Calculated properties

Compound & Space group & Case & Functional & Remark & Result \\
\hline
VCr(110) surface & Imma & 4.7 Å film & DFT (LDA) & - & density of states within about 0.2 eV of the Fermi energy 1.238 states/eV per atom \\
Ti2Ni & I4/mmm & - & DFT (LDA) & - & density of states within about 0.2 eV of the Fermi energy 0.807 states/eV per atom; mean carrier speed at the Fermi energy 3.239 10⁵ m/s \\
La2Ag2O5(100) surface & C2/m & 18.4 Å film & r2SCAN+D3(BJ) & - & density of states within about 0.2 eV of the Fermi energy 0.271 states/eV per atom \\
Mg3La2Zn3(11-20) surface & R3m & 10.0 Å film & DFT-HSE06 & - & density of states within about 0.2 eV of the Fermi energy 0.427 states/eV per atom \\
Zr3Ti2Zn(110) surface & P4/mmm & 8.6 Å film & DFT (LDA) & - & density of states within about 0.2 eV of the Fermi energy 1.594 states/eV per atom \\
Ti5NbCo4 & P4/mmm & - & BEEF-vdW & - & density of states within about 0.2 eV of the Fermi energy 0.984 states/eV per atom; spin polarization near the Fermi level 24.81 %; maximum local spin moment 0.992 μB \\
Nb2TiVO8(010) surface & Cmmm & 10.0 Å film & DFT-r2SCAN & - & density of states within about 0.2 eV of the Fermi energy 0.122 states/eV per atom; spin polarization near the Fermi level 98.29 %; maximum local spin moment 1.827 μB \\
Sc3As2S & - & thin (010)-oriented layer, about 8 Å thick, with La for the outermost Sc & DFT-HSE06 & - & density of states within about 0.2 eV of the Fermi energy 0.321 states/eV per atom \\
Zr8Cu(100) surface & I4/mmm & 18.9 Å film & DFT-r2SCAN & - & density of states within about 0.2 eV of the Fermi energy 1.172 states/eV per atom \\
CaNi4Ge6 & I-42m & (001) surface, 4.4 Å film & DFT-HSE06 & doubtful & density of states within about 0.2 eV of the Fermi energy 0.368 states/eV per atom \\
Ca2Pd6Si(0001) surface & R-3m & 5.0 Å film & HISS & - & density of states within about 0.2 eV of the Fermi energy 0.209 states/eV per atom \\
Sc2Cr2CSi2 & C2/m & - & DFT (LDA) & - & density of states within about 0.2 eV of the Fermi energy 0.387 states/eV per atom \\